Simulation summary

compound & space group & system & functional & remark & Bader charge on Rh for defect charge state q = +3 [e] \\
\hline
WO₃ & P2₁/c & Rh(W) center & r2SCAN & this charge state isn't settled & 1.98 \\